Computed values

With rev-vdW-DF2//r2SCAN+rVV10, we obtain for the reaction RuO4 → RuO3* + O* at a full inhibitor layer of methanesulfonic acid (bound by MeSO3H → CH3SO3* + ½ H2; 5.6 per nm²), less one molecule per cell, on bare TiN(100) surface (1.78 nm² periodic slab model) (remark: not checked against measurements) a reaction energy before product desorption, relative to the separated reactants of -2.09 eV. With transition-state theory on rev-vdW-DF2//r2SCAN+rVV10, we obtain for the reaction [C6H5O]* + HfCl4 → Cl* + [C6H5O]HfCl3* at a full inhibitor layer of phenol (bound by phenol → C6H5O* + ½ H2; 2.7 per nm²) on bare W(110) (1.48 nm² cell, gas at 10 Pa) (remark: not checked against measurements; from a constrained structure, not a true saddle; the product can fall back, so it assumes a further step that takes 1 s; the top may be a constrained point on the way into the layer; with estimated vibrations) a lg(r$_{net}$ / s⁻¹) per site, competing pathways excluded, T = 150 °C of 0.2, a lg(r$_{net}$ / s⁻¹) per site, competing pathways excluded, T = 250 °C of -2.5 and a lg(r$_{net}$ / s⁻¹) per site, competing pathways excluded, T = 350 °C of -4.3. Calculations on tricarbonyl(1,3-cyclohexadiene)ruthenium adsorbed on disordered RuO2 layer on Ru(0001), with 3.8 OH per nm² (a model of ruthenium's native oxide) (1.57 nm² cell, gas at 10 Pa) with transition-state theory on r2SCAN+rVV10 (remark: not checked against measurements; a lower, reacted state exists; one patch of a glass that a learned potential made) yield a log₁₀ of the equilibrium fractional surface coverage of the undissociated molecule at 250 °C, reactions excluded of -4.6. Calculations on the reaction O-H* + Y(MeCp)3 → O-Y(MeCp)2* + MeCpH (Y(MeCp)3 = tris(methylcyclopentadienyl)yttrium) at a full inhibitor layer of (dimethylamino)trimethylsilane (bound by SiMe3(NMe2) + H* → SiC3H9* + C2H7N; 2.8 per nm²), less one molecule per cell, on amorphous SiO$_{2}$ film surface with an areal OH density of 4.1/nm² (supercell area 1.45 nm², p$_{gas}$ = 10 Pa) with transition-state theory on rev-vdW-DF2//r2SCAN+rVV10 (remark: not checked against measurements; one patch of a glass that a learned potential made; the slab has a lower form; with estimated vibrations) yield a lg(r$_{net}$ / s⁻¹) per site, competing pathways excluded, T = 150 °C of -4.3, a lg(r$_{net}$ / s⁻¹) per site, competing pathways excluded, T = 250 °C of -4.1 and a lg(r$_{net}$ / s⁻¹) per site, competing pathways excluded, T = 350 °C of -3.9. With r2SCAN+rVV10, we obtain for the reaction O-H* + Hf(NMe2)4 → O-Hf(NMe2)3* + HNMe2 (Hf(NMe2)4 = tetrakis(dimethylamido)hafnium) at a full inhibitor layer of 3-hexyne (bound by hexyne + H* → C6H11*; 2.8 per nm²), less one molecule per cell, on wurtzite CoO(0001) with 5.7 bridging OH per nm² (a model of cobalt's native oxide) (1.40 nm² cell) (remark: not checked against measurements; the top may be a constrained point on the way into the layer) a saddle-point energy relative to the isolated reactants of -0.44 eV. With rev-vdW-DF2//r2SCAN+rVV10, we obtain for the reaction Hf(NMe2)4 → HfC8H24N4(H)* (in which the surface's O-H bond parts, with what it took from the surface in brackets; Hf(NMe2)4 = tetrakis(dimethylamido)hafnium) at a full inhibitor layer of 1-hexyne (bound by BuCCH + OH* → C6H9* + H2O; 5.0 per nm²), less one molecule per cell, on amorphous HfO$_{2}$ film surface with an areal OH density of 6.7/nm² (1.19 nm² periodic slab model) (remark: not checked against measurements; from a constrained structure, not a true saddle; one patch of a glass that a learned potential made; the top may be a constrained point on the way into the layer) a saddle-point energy relative to the isolated reactants of -0.23 eV. Calculations on the reaction Si(NCO)4 → Si(NCO)3* + NCO* on Cu (111), bare (0.88 nm² periodic slab model) with r2SCAN+rVV10 (remark: not checked against measurements) yield a reaction energy before product desorption, relative to the separated reactants of -1.02 eV. Calculations on bis(cyclopentadienyl)nickel adsorbed on a full inhibitor layer of aniline (bound by aniline → C6H6N* + ½ H2; 1.9 per nm²) on Ru (0001), bare (1.57 nm² periodic slab model) with transition-state theory on rev-vdW-DF2//r2SCAN+rVV10 (remark: not checked against measurements; with estimated vibrations) yield an Arrhenius activation energy E$_{a}$,des for desorption of the intact molecule, T = 250 °C of 0.63 eV, a log10 of the molecular desorption rate constant in s⁻¹ at 150 °C of 9.1, a log10 of the molecular desorption rate constant in s⁻¹ at 250 °C of 10.6 and a log10 of the molecular desorption rate constant in s⁻¹ at 350 °C of 11.6.